DFT results

Si (Fd-3m), interstitial Au at the Frank partial of interstitial type, Burgers vector 1/3⟨111⟩, line along ⟨110⟩, fault plane (111), core structure: 5/7 ring, with every atom fourfold, one defect per 15.4 Å of line by r2SCAN -> shortest bond length of Au at the dislocation core in the +1 charge state 2.39 Å, net atomic charge of Au at the dislocation core from Löwdin population analysis, charge state +1 0.67 e, distance from the dislocation core center to the most stable site, q = +1 2.3 Å, ΔV/V (Voronoi) of its most favorable site in the clean core (q = +1) 2.5 %